First-principles data

Within DFT (r2SCAN), Sr4Ca2P3At3 [C2/m, no. 12] is found to have a Sr–neighbour distance averaged over the 3 closest atoms of 3.029 Å and a Ca–neighbour distance averaged over the 3 closest atoms of 2.880 Å.